First-principles data

Compound	System	Theory	Remark	Result
gas-phase reaction ZrCl3(NHtBu) → ZrCl3(NH2) + Me2C=CH2	-	ωB97M-V//PBE0-D3(BJ)	not checked against measurements	G(products) − G(reactants) at 500 K and 1 bar -23 kJ mol⁻¹
gas-phase reaction Ag(hfac)(PH3) → Ag(hfac) + PH3	hfac: hexafluoroacetylacetonato	ωB97M-V//PBE0-D3(BJ)	not checked against measurements	G(products) − G(reactants) at 500 K and 1 bar 42 kJ mol⁻¹; G(products) − G(reactants) at 700 K and 1 bar 12 kJ mol⁻¹